Computed values

Task: estimate the r²SCAN result for Cu2 Mo2 Nb3 [R3m, #160] (remark: doubtful: the average over energy may be far from the value at the Fermi level itself, and can even change the other way).
Answer: density of states within about 0.2 eV of the Fermi level 1.044 states/eV per atom

Q: What does r²SCAN give for Ru3 Ti1 [Imm2, #44] (on the lattice of CrRu3)?
A: The density of states within about 0.2 eV of the Fermi level is 0.855 states/eV per atom and the mean Fermi velocity is 4.199 10⁵ m/s.

Q: What does r²SCAN give for Al1 Cu2 Sr2 [R-3m, #166] (+2.4% biaxial strain in the (0001) plane)?
A: The density of states within about 0.2 eV of the Fermi level is 0.646 states/eV per atom, the energy relative to the unstrained cell is 11.64 meV/atom and the mean in-plane stress, positive in tension is 2.507 GPa.

Task: estimate the MS-B86bl result for Cr1 Mo1 Pt2 Ti4 [P4/mmm, #123] (on the lattice of Ti4CrMoCo2) (remark: doubtful: the cells may be in different spin or electronic states, so their differences needn't come from the stated change).
Answer: density of states within about 0.2 eV of the Fermi level 0.625 states/eV per atom

Q: What does r²SCAN give for NiAuPd3Al [P-6m2] (remark: doubtful)?
A: The density of states within about 0.2 eV of the Fermi level is 0.430 states/eV per atom.

Task: estimate the r²SCAN result for C1 Si1 Ti1 V1 [P-3m1, #164] (-1.6% uniaxial strain along [0001]).
Answer: density of states within about 0.2 eV of the Fermi level 0.428 states/eV per atom, energy relative to the unstrained cell 2.685 meV/atom and uniaxial stress, positive in tension -4.761 GPa

Task: estimate the GAM result for Mn2 Ni3 Pd3 [Pmmm, #47].
Answer: density of states within about 0.2 eV of the Fermi level 0.970 states/eV per atom, spin polarisation near the Fermi level -67.77 % and largest spin moment on one atom 4.011 μB

Task: estimate the LDA (VWN) result for Ir4 Mg1 Sc1 [F-43m, #216].
Answer: density of states within about 0.2 eV of the Fermi level 0.904 states/eV per atom

Q: What does WC give for Co2 Pb3 [P-3m1, #164]?
A: The density of states within about 0.2 eV of the Fermi level is 0.859 states/eV per atom, the spin polarisation near the Fermi level is -3.28 % and the largest spin moment on one atom is 0.693 μB.

Task: estimate the SCAN+rVV10 result for Mg1 Rh2 Ti2 Zn1 [C2/m, #12].
Answer: density of states within about 0.2 eV of the Fermi level 0.642 states/eV per atom

Task: estimate the vdW-DF2 result for Ag1 Pb1 Sr1 [P-62m, #189].
Answer: density of states within about 0.2 eV of the Fermi level 0.521 states/eV per atom

Task: estimate the PBEsol+SOC result for Se1 V1 [P6_3/mmc, #194] (remark: not the ground state).
Answer: density of states within about 0.2 eV of the Fermi level 1.000 states/eV per atom, largest spin moment on one atom 2.296 μB and largest orbital moment on one atom, in size 0.038 μB

Task: estimate the GGA-PBEsol result for Ba1 Cr1 Se3 [Pm-3m, #221] (remark: not the ground state).
Answer: density of states within about 0.2 eV of the Fermi level 1.009 states/eV per atom, spin polarisation near the Fermi level 70.85 %, shear modulus (Hill average) 12.27 GPa, Young's modulus (Hill average) 34.51 GPa, elastic constant C11 72.00 GPa and elastic constant C12 56.35 GPa

Task: estimate the BEEF-vdW result for Co7 Cu1 [Fm-3m, #225] (on the lattice of Pd7Cu).
Answer: density of states within about 0.2 eV of the Fermi level 1.664 states/eV per atom, spin polarisation near the Fermi level -78.99 %, shear modulus (Hill average) 16.57 GPa, Young's modulus (Hill average) 36.90 GPa, elastic constant C11 24.94 GPa and elastic constant C12 11.40 GPa

Task: estimate the HSEsol result for SrCuMnGe2 [I-4m2] (+3% uniaxial strain along [001], other dimensions held).
Answer: density of states within about 0.2 eV of the Fermi level 0.227 states/eV per atom, spin polarisation near the Fermi level 24.31 % and largest spin moment on one atom 4.233 μB

Task: estimate the r2SCAN+rVV10 result for Se1 Te5 Ti2 Zr1 [P3m1, #156] (on the lattice of Hf2ZrSeTe5).
Answer: density of states within about 0.2 eV of the Fermi level 0.409 states/eV per atom

Task: estimate the HISS result for CeGd2In3 [P4/mmm].
Answer: density of states within about 0.2 eV of the Fermi level 0.521 states/eV per atom, spin polarisation near the Fermi level 39.39 % and largest spin moment on one atom 7.352 μB

Task: estimate the HSE result for Ge1 La1 Zn1 [P6_3/mmc, #194].
Answer: density of states within about 0.2 eV of the Fermi level 0.521 states/eV per atom, shear modulus (Hill average) 58.43 GPa, Young's modulus (Hill average) 139.3 GPa, elastic constant C11 170.7 GPa, elastic constant C12 41.39 GPa and elastic constant C13 37.28 GPa

Task: estimate the r2SCAN+rVV10 result for Au5 Mo3 [Cmmm, #65] (at 6 GPa).
Answer: density of states within about 0.2 eV of the Fermi level 1.139 states/eV per atom

Task: estimate the GAM result for Ga2 O2 Sc1 Y5 [Amm2, #38] (+3% shear strain between [010] and [100]).
Answer: density of states within about 0.2 eV of the Fermi level 0.766 states/eV per atom

Q: What does HSE give for Al2 Fe1 Rh1 [P4/mmm, #123]?
A: The density of states within about 0.2 eV of the Fermi level is 0.241 states/eV per atom, the spin polarisation near the Fermi level is -42.57 % and the largest spin moment on one atom is 0.574 μB.

Task: estimate the GGA-PBEsol result for Cu3 V1 [P6_3/mmc, #194].
Answer: density of states within about 0.2 eV of the Fermi level 0.887 states/eV per atom and largest spin moment on one atom 1.626 μB

Q: What does GGA-PBEsol give for Heusler FeCo2Ge [Fm-3m] (+1% biaxial strain in the (001) plane) (remark: doubtful: the average over energy may be far from the value at the Fermi level itself, and can even change the other way)?
A: The density of states within about 0.2 eV of the Fermi level is 1.204 states/eV per atom.

Task: estimate the OFR2 result for C1 Nb2 Pb1 [P6_3/mmc, #194].
Answer: density of states within about 0.2 eV of the Fermi level 0.430 states/eV per atom

Q: What does HSE give for Cd4 Pb1 S5 [I4/mmm, #139] (on the lattice of PbCd4Se5)?
A: The density of states within about 0.2 eV of the Fermi level is 0.020 states/eV per atom.

Q: What does r²SCAN give for Cu4 Ge1 Mg2 Zr1 [P4/mmm, #123]?
A: The density of states within about 0.2 eV of the Fermi level is 0.361 states/eV per atom.

Q: What does GGA-PBEsol give for Co2Al2Sn [P-3m1] (on the lattice of Co2Al2Ge)?
A: The density of states within about 0.2 eV of the Fermi level is 0.553 states/eV per atom.

Q: What does PBEsol+SOC give for NiCu6Al [P4/mmm]?
A: The density of states within about 0.2 eV of the Fermi level is 0.418 states/eV per atom.

Q: What does r²SCAN give for CoNiAl2 [P4/mmm]?
A: The density of states within about 0.2 eV of the Fermi level is 0.502 states/eV per atom and the mean Fermi velocity is 4.102 10⁵ m/s.

Task: estimate the TM result for La1 O1 Sc1 [P4/nmm, #129] (on the lattice of LaAlO).
Answer: density of states within about 0.2 eV of the Fermi level 1.181 states/eV per atom

Q: What does r²SCAN give for Y2Mn2CSi2 [C2/m] (spins ferromagnetic)?
A: The density of states within about 0.2 eV of the Fermi level is 0.501 states/eV per atom, the spin polarisation near the Fermi level is -24.50 % and the largest spin moment on one atom is 1.674 μB.

Task: estimate the r²SCAN result for Rb2CuMnCl6 [P-3m1] (remark: doubtful).
Answer: density of states within about 0.2 eV of the Fermi level 0.742 states/eV per atom and spin polarisation near the Fermi level -24.09 %